With r2SCAN+rVV10, we obtain for the reaction [C2H5S]* + Mo(CO)6 → [C2H5S]Mo(CO)5* + CO at a full inhibitor layer of ethanethiol (bound by EtSH → C2H5S* + ½ H2; 5.0 per nm²) on TiN (100), bare (1.78 nm² cell) (remark: an unconfirmed saddle; other bonds change too) a reacting Mo-S distance at the transition state of 3.04 Å and a reacting Mo-C distance at the transition state of 2.71 Å. With r2SCAN+rVV10, we obtain for the reaction [C4H9S]* + MoCl5 → Cl* + [C4H9S]MoCl4 at a full inhibitor layer of butanethiol (bound by BuSH + OH* → C4H9S* + H2O; 5.8 per nm²) on hexagonal La2O3(0001) surface with a hydroxyl density of 10.0 OH/nm² (1.20 nm² cell) (remark: an unconfirmed saddle; the slab has a lower form; the surface has many forms, and lower ones may exist) a reacting Mo-S distance at the transition state of 3.28 Å, a reacting Cl-La distance at the transition state of 3.96 Å, a reacting Mo-Cl distance at the transition state of 2.48 Å and a reacting S-La distance at the transition state of 3.09 Å. Calculations on the reaction [C4H9S]* + MoO2Cl2 → Cl* + [C4H9S]MoO2Cl at a full inhibitor layer of butanethiol (bound by BuSH + F* → C4H9S* + HF; 4.2 per nm²) on amorphous HfO2 bearing 6.7 fluorine atoms per square nanometer (1.19 nm² cell) with r2SCAN+rVV10 (remark: an unconfirmed saddle; one patch of a glass that a learned potential made; the slab has a lower form) yield a reacting Mo-S distance at the transition state of 2.61 Å, a reacting Cl-Hf distance at the transition state of 2.64 Å, a reacting Mo-Cl distance at the transition state of 2.86 Å and a reacting S-Hf distance at the transition state of 2.81 Å.